DFT results

* As1 Se2 (C2/m), 2D sheet, 2-layer-thick film: vdW-DF2 electron effective mass 0.23 electron masses